{"formula": "Ca2BeAsP", "sg": "Cmc2_1", "xc": "HSE06 hybrid DFT", "computed Eg^dir [eV]": 1.29, "crystal density [g/cm3]": 2.94, "signed distance to the hull of all other phases (positive above) [meV per atom]": 46}
{"formula": "Ni2Zn3", "sg": "P4/m", "xc": "r2SCAN meta-GGA", "minimum eigenvalue of the electron-phonon resistivity tensor ρe-ph at 300 K [μΩ·cm]": 4.61, "electrical resistivity anisotropy ratio (max/min)": 2.41, "phonon-limited resistivity at 77 K from the Ziman formula (r2SCAN) [μΩ·cm]": 1.19, "r2SCAN phonon-limited TCR at 300 K [% per K]": 0.36, "Drude relaxation time at 300 K (r2SCAN) [fs]": 18.4, "unscreened plasma frequency ωp from the r²SCAN functional [eV]": 5.94}
{"formula": "Cs2TeSeS", "sg": "Cc", "case": "start: r²SCAN", "xc": "G0W0 from r2SCAN", "smallest direct quasiparticle gap from G0W0 on top of r2SCAN [eV]": 2.40, "difference between the direct and fundamental band gaps (G0W0 from r2SCAN) [eV]": 0.00}
{"formula": "SrGeCl4", "sg": "Pmn21", "xc": "r2SCAN+rVV10", "magnetic moment [μB/atom]": 0.00}